With BEEF-vdW, we obtain for the Pt$_{3}$Rh(11$\bar{2}$0) surface (R$\bar{3}$m) (slab thickness = 12.4 Å) (remark: doubtful: it includes the strain energy of another functional's geometry) a specific surface energy of 1.98 J m⁻².
With MS1, we obtain for the BiInPd$_{2}$Ti$_{2}$(110) surface (I$\bar{4}$2d) (slab thickness = 6.6 Å) (remark: doubtful: it includes the strain energy of another functional's geometry) a specific surface energy of 1.54 J m⁻².